DFT results

compound, space group, case, functional, remark, result
WMo6, I4/mmm, -, DFT (LDA), doubtful, density of states N(E) averaged over approximately E_F ± 0.2 eV 0.586 states/eV per atom
Mo3S4Se2, Cm, "(001) biaxial strain, ε = -1.5%", rev-vdW-DF2, -, harmonic mean of the directional hole effective masses 0.821 m_e; elastic strain energy 3.768 meV/atom; avg. in-plane stress (+ = tension) -2.088 GPa
Al2TaNbO8, Pnc2, at 12 GPa, DFT-PBEsol, doubtful, electron effective mass m* 0.93 m_e
SmPt2Zn2, P4/mmm, -, DFT-r2SCAN, -, volume per atom 19 Å^3/atom
NpSn3, P4/mmm, "(100) biaxial strain, ε = +0.5%", HISS, -, total magnetic moment per atom 0.0 μB per atom
MgZn3Se3Te, Amm2, -, BLYP, -, electron effective mass m* 0.10 m_e
InGaSeTe, P-6m2, -, LAK, -, harmonic mean of the directional hole effective masses 0.316 m_e
MnRhIr6, Fmmm, -, DFT-PBEsol, -, total magnetic moment per atom 0.2 μB per atom
HfPtSe2Te2, P-3m1, -, DFT-HSE06, doubtful: it includes the strain energy of another functional's geometry, formation energy per atom -0.7 eV per atom
Au8SiGe3S12, P1, -, DFT-PBEsol, -, harmonic mean of the directional hole effective masses 1.232 m_e
La3In3Se2S4, P1, on the lattice of Y3In3Se2S4, SOGGA, -, calculated VBM–CBM gap 0.6 eV
MnIr3Al2, P-3m1, ↑↑↓↓ spin order, N12, doubtful, E − E(FM start) 68.32 meV per Mn atom
Ga4P3As, I-42m, at the lattice parameters of Ga4P3Sb, DFT-r2SCAN, -, onset of the high-absorption region (α ≥ 10/μm) 2.486 eV; reflectance R at λ = 589 nm 34.42 %; index of refraction n for 589 nm light 3.826; Im(ñ) at 589 nm 0.215; index of refraction n for 193 nm light 1.433; Im(ñ) at 193 nm 2.800
AgAlTiTe4, I-4, -, DFT-HSE06, -, calculated E_g (direct) 1.794 eV
InVO4, Cmcm, +3% biaxial strain in the (001) plane, DFT-HSE06, -, electron effective mass m* 1.90 m_e
alpha-zinc pyrovanadate, -, pressure: 3 GPa, M06-SX, -, calculated E_g (direct) 4.640 eV